First-principles data

Mg2LaZnHg [Cmcm] | DFT (r2SCAN) (remark: doubtful: the cell and its end members may not have kept one structure) | energy of mixing ΔE_mix (reference states: Mg2LaZn2 and Mg2LaHg2, both in space group I4/mmm) -2.706 meV atom⁻¹